HSE06 on r2SCAN geometries predicts that an H atom (of a hydroxyl; nearest O at 0.988 and 1.79 Å; its O has Ga at 1.88 Å (which has 4 O), In at 2.18 Å (5 O)) at interstitial H (charge +1; as a hydroxyl; nearest metals Ga at 2.3 Å, In at 2.8 Å, In at 2.9 Å, In at 3.2 Å and In at 3.3 Å) in InGaZnO4 (amorphous, low density, 5.53 g/cm³) (remark: such values missed their lab check, which had only other elements; a learned potential made the glass) has a quadrupolar coupling C_Q(²H) of 0.228 MHz and an EFG tensor asymmetry of 0.10.

HSE06 on r2SCAN geometries gives an H atom (of a hydroxyl; nearest O at 0.989 and 1.80 Å; its O has In at 2.16 Å (which has 6 O), In at 2.20 Å (5 O), Ga at 2.26 Å (6 O)) at interstitial H (charge +1; as a hydroxyl; nearest metals Ga at 2.3 Å, In at 2.5 Å, In at 2.5 Å, Ga at 2.7 Å and Ga at 2.9 Å) in amorphous ternary oxide containing indium and gallium in a mole ratio of 1 to 2 (remark: such values missed their lab check, which had only other elements; a learned potential made the glass) a quadrupolar coupling C_Q(²H) of 0.220 MHz and an EFG tensor asymmetry of 0.08.

LAK on r2SCAN geometries predicts that an H atom (neighbours Zn at 1.74 Å (which has 3 O), In at 1.94 Å (5 O); nearest O at 2.57 and 2.69 Å) at an O vacancy holding one H (charge +1; as H on metal; the missing O was bonded to 1 In, 2 Ga and 1 Zn; nearest metals Zn at 1.9 Å, In at 2.0 Å, Ga at 2.4 Å, Ga at 2.9 Å and Ga at 3.2 Å) in amorphous In-Ga-Zn oxide (In:Ga:Zn = 1:2:1) (remark: such values missed their lab check, which had only other elements; a learned potential made the glass; includes a lasting rearrangement of the glass) has a quadrupolar coupling C_Q(²H) of 0.045 MHz and an EFG tensor asymmetry of 0.51.

r2SCAN predicts that an H atom (neighbours Ga at 1.55 Å (which has 3 O), Zn at 1.71 Å (4 O); nearest O at 2.22 and 2.59 Å) at interstitial H (charge -1; as H on metal; nearest metals Ga at 1.5 Å, Zn at 1.7 Å, Ga at 2.9 Å, Ga at 3.3 Å and Ga at 3.4 Å) in amorphous InGaZnO_x (In/Ga/Zn molar ratio 1/4/1) (remark: such values missed their lab check, which had only other elements; a learned potential made the glass; usually not the lowest form at this charge) has a quadrupolar coupling C_Q(²H) of 0.098 MHz and an EFG tensor asymmetry of 0.22.

HSE06 on r2SCAN geometries predicts that an H atom (of a hydroxyl; nearest O at 0.971 and 2.10 Å; its O has Ga at 2.01 Å (which has 5 O), In at 2.21 Å (7 O), In at 2.46 Å (6 O)) at interstitial H (charge -1; as a hydroxyl; nearest metals Ga at 2.7 Å, Zn at 2.7 Å, In at 2.9 Å, In at 2.9 Å and In at 3.1 Å) in amorphous InGaZnO_x (In/Ga/Zn molar ratio 2/2/1) (remark: such values missed their lab check, which had only other elements; a learned potential made the glass; metals trap two of the electrons, and in HSE06 such forms are almost never as stable as charge +1) has a quadrupolar coupling C_Q(²H) of 0.278 MHz and an EFG tensor asymmetry of 0.04.

HSE06 on r2SCAN geometries predicts that an H atom (of a hydroxyl; nearest O at 0.969 and 2.27 Å; its O has Zn at 2.03 Å (which has 4 O), In at 2.36 Å (6 O), In at 2.39 Å (6 O)) at interstitial H (charge +1; as a hydroxyl; nearest metals Zn at 2.4 Å, In at 2.7 Å, Ga at 2.8 Å, In at 2.8 Å and Zn at 3.0 Å) in amorphous InGaZnO_x (In/Ga/Zn molar ratio 5/1/3) (remark: such values missed their lab check, which had only other elements; a learned potential made the glass) has a quadrupolar coupling C_Q(²H) of 0.297 MHz and an EFG tensor asymmetry of 0.05.

LAK on r2SCAN geometries gives an H atom (neighbours Zn at 1.76 Å (which has 3 O), In at 1.97 Å (5 O); nearest O at 2.72 and 2.75 Å) at an O vacancy holding one H (charge +1; as H on metal; the missing O was bonded to 1 In and 3 Zn; nearest metals Zn at 1.7 Å, In at 2.2 Å, Zn at 2.4 Å, Zn at 2.5 Å and In at 3.3 Å) in amorphous In-Zn oxide (In:Zn = 1:1) (remark: such values missed their lab check, which had only other elements; a learned potential made the glass) a quadrupolar coupling C_Q(²H) of 0.055 MHz and an EFG tensor asymmetry of 0.17.

r2SCAN predicts that an H atom (neighbours Zn at 1.64 Å (which has 3 O), Zn at 1.78 Å (3 O), Zn at 1.95 Å (3 O); nearest O at 2.68 and 2.78 Å) at interstitial H (charge -1; as H on metal; nearest metals Zn at 1.6 Å, Zn at 1.8 Å, Zn at 1.9 Å, Zn at 3.3 Å and Zn at 3.4 Å) in amorphous ternary oxide containing gallium and zinc in a mole ratio of 1 to 5 (remark: such values missed their lab check, which had only other elements; a learned potential made the glass; usually not the lowest form at this charge) has a quadrupolar coupling C_Q(²H) of 0.059 MHz and an EFG tensor asymmetry of 0.43.

LAK on r2SCAN geometries predicts that an H atom (neighbours Zn at 1.62 Å (which has 4 O), Ga at 1.88 Å (3 O); nearest O at 2.55 and 2.61 Å) at an O vacancy holding one H (charge -1; as H on metal; the missing O was bonded to 2 Ga and 1 Zn; nearest metals Ga at 1.8 Å, Zn at 2.0 Å, Ga at 2.4 Å, Zn at 2.5 Å and Zn at 3.1 Å) in amorphous InGaZnO_x (In/Ga/Zn molar ratio 1/3/6) (remark: such values missed their lab check, which had only other elements; a learned potential made the glass; it may ionize in a larger cell; metals trap two of the electrons, and in HSE06 such forms are almost never as stable as charge +1) has a quadrupolar coupling C_Q(²H) of 0.079 MHz and an EFG tensor asymmetry of 0.07.

HSE06 on r2SCAN geometries gives an H atom (neighbours Ga at 1.58 Å (which has 3 O), In at 2.41 Å (5 O); nearest O at 2.64 and 2.73 Å) at an O vacancy holding one H (charge +1; as H on metal; the missing O was bonded to 1 In, 1 Ga and 1 Zn; nearest metals Ga at 2.0 Å, Zn at 2.0 Å, In at 2.2 Å, In at 3.2 Å and In at 3.3 Å) in amorphous InGaZnO_x (In/Ga/Zn molar ratio 4/2/3) (remark: such values missed their lab check, which had only other elements; a learned potential made the glass; includes a lasting rearrangement of the glass) a quadrupolar coupling C_Q(²H) of 0.073 MHz and an EFG tensor asymmetry of 0.09.

HSE06 on r2SCAN geometries gives an H atom (of a hydroxyl; nearest O at 0.971 and 2.26 Å; its O has Zn at 2.02 Å (which has 4 O), Zn at 2.05 Å (5 O)) at an O vacancy holding two H (charge +2; as one H on metal and a hydroxyl; the missing O was bonded to 1 Ga and 3 Zn; nearest metals Ga at 1.9 Å, Zn at 1.9 Å, Zn at 2.1 Å, Zn at 2.8 Å and Zn at 3.3 Å) in amorphous ternary oxide containing gallium and zinc in a mole ratio of 1 to 2 (remark: such values missed their lab check, which had only other elements; a learned potential made the glass) a quadrupolar coupling C_Q(²H) of 0.288 MHz and an EFG tensor asymmetry of 0.01.

LAK on r2SCAN geometries gives an H atom (of a hydroxyl; nearest O at 0.979 and 2.04 Å; its O has In at 2.19 Å (which has 5 O), In at 2.25 Å (6 O), In at 2.42 Å (6 O)) at an O vacancy holding two H (charge +2; as one H on metal and a hydroxyl; the missing O was bonded to 4 In; nearest metals In at 2.1 Å, In at 2.2 Å, In at 2.7 Å, In at 3.1 Å and In at 3.5 Å) in amorphous ternary oxide containing indium and zinc in a mole ratio of 2 to 1 (remark: such values missed their lab check, which had only other elements; a learned potential made the glass) a quadrupolar coupling C_Q(²H) of 0.254 MHz and an EFG tensor asymmetry of 0.09.

LAK on r2SCAN geometries gives an H atom (neighbours Ga at 1.61 Å (which has 4 O); nearest O at 2.60 and 2.75 Å) at an O vacancy holding one H (charge +1; as H on metal; the missing O was bonded to 3 Ga; nearest metals Ga at 1.9 Å, Ga at 2.4 Å, Ga at 2.6 Å, Ga at 3.0 Å and Zn at 3.3 Å) in amorphous Ga-Zn oxide (Ga:Zn = 2:1) (remark: such values missed their lab check, which had only other elements; a learned potential made the glass; includes a lasting rearrangement of the glass) a quadrupolar coupling C_Q(²H) of 0.066 MHz and an EFG tensor asymmetry of 0.13.

LAK on r2SCAN geometries gives an H atom (neighbours Ga at 1.76 Å (which has 4 O), In at 2.08 Å (5 O); nearest O at 2.53 and 2.58 Å) at interstitial H (charge -1; as H on metal; nearest metals Ga at 1.8 Å, In at 2.1 Å, Zn at 2.6 Å, Zn at 2.7 Å and In at 3.0 Å) in amorphous InGaZnO_x (In/Ga/Zn molar ratio 2/1/1) (remark: such values missed their lab check, which had only other elements; a learned potential made the glass; usually not the lowest form at this charge) a quadrupolar coupling C_Q(²H) of 0.051 MHz and an EFG tensor asymmetry of 0.16.

r2SCAN predicts that an H atom (neighbours Zn at 1.70 Å (which has 3 O), Zn at 1.98 Å (3 O), In at 2.11 Å (4 O); nearest O at 2.80 and 2.84 Å) at an O vacancy holding two H (charge +2; as one H on metal and a hydroxyl; the missing O was bonded to 1 In and 3 Zn; nearest metals Zn at 1.9 Å, Zn at 2.2 Å, In at 2.3 Å, Zn at 2.8 Å and Zn at 3.1 Å) in amorphous In-Zn oxide (In:Zn = 1:5) (remark: such values missed their lab check, which had only other elements; a learned potential made the glass) has a quadrupolar coupling C_Q(²H) of 0.045 MHz and an EFG tensor asymmetry of 0.54.

r2SCAN gives an H atom (neighbours Zn at 1.78 Å (which has 4 O), In at 1.81 Å (5 O); nearest O at 2.22 and 2.45 Å) at interstitial H (charge -1; as H on metal; nearest metals Zn at 1.8 Å, In at 1.8 Å, Ga at 2.3 Å, Zn at 2.6 Å and In at 3.5 Å) in amorphous InGaZnO_x (In/Ga/Zn molar ratio 3/1/2) (remark: such values missed their lab check, which had only other elements; a learned potential made the glass; usually not the lowest form at this charge) a quadrupolar coupling C_Q(²H) of 0.048 MHz and an EFG tensor asymmetry of 0.75.